Computed values

According to HSE, Be2HgZnSe4 (space group #8) has a volume of 21.4 Å^3/atom.

At the HSE level, BaFeO6I (space group P312) (remark: not the ground state) shows a volume of 15.1 Å^3/atom.

According to r²SCAN, CaPd4P2 (space group P42/mnm) has a volume of 16.1 Å^3/atom.

At the GGA-PBEsol level, AuSn2Sb (space group #166) shows a volume of 25.1 Å^3/atom.

According to r²SCAN, Bi3SeS3 (space group #11) has a volume of 28.8 Å^3/atom.

At the PET-OMat-S (machine-learned potential) level, NdTeCl (space group #129) shows a volume of 27.5 Å^3/atom.

According to GGA-PBEsol, FeCuSbAsO6 (space group #146) has a volume of 11.7 Å^3/atom.

According to r²SCAN, InAlPSb (space group #8) has a volume of 27.2 Å^3/atom.

At the HSE level, La4RuAu3 (space group #25) shows a volume of 26.8 Å^3/atom.

According to r²SCAN, Nb2Co3Cu (space group #40) has a volume of 13.2 Å^3/atom.

At the N12 level, CaCu4Zn2 (space group #139) shows a volume of 14.7 Å^3/atom.

According to SevenNet-0 (machine-learned potential), CaHf3N (space group #166) has a volume of 19.4 Å^3/atom.

At the r²SCAN level, Hf4GaSnN2 (space group #187) shows a volume of 16.0 Å^3/atom.

At the GGA-PBEsol level, Y2Sc2BiTe3 (space group #65) shows a volume of 26.9 Å^3/atom.

According to PET-OMAD-S (machine-learned potential), SrB2C2 (space group #140) has a volume of 11.6 Å^3/atom.

According to r2SCAN+D3(BJ), SiGeBi2Te6 (space group #157) has a volume of 33.9 Å^3/atom.